Computed values

Q: What does LDA on r²SCAN+rVV10 geometries give for a free-standing (110) film of 4 cation layers cut from non-polar orthorhombic (Pbcn) Hf0.5Zr0.5O2 (indexed on a 5.0 × 5.7 × 5.2 Å cell, Hf and Zr in alternate planes, with 2 H2O taken up on each face per 39 Å² cell) (remark: not checked against measurements)?
A: The energy relative to the bulk monoclinic (P21/c) phase and free H2O at 0 K is 141.8 meV per cation and the energy of the crystal that it was cut from relative to the bulk monoclinic (P21/c) phase is 194.3 meV per cation.

Task: estimate the one-shot HSE06 on r²SCAN+rVV10 orbitals and geometries result for an isolated slab with 8 metal-atom layers built from bulk antipolar Pbca ZrO$_2$ in the (011) orientation (H$_2$O adsorbed on both surfaces at 6 per 74 Å² each, indexed to lattice parameters 10.1, 5.3 and 5.1 Å) (remark: not checked against measurements).
Answer: energy relative to the bulk monoclinic (P21/c) phase and free H2O at 0 K 33.0 meV per cation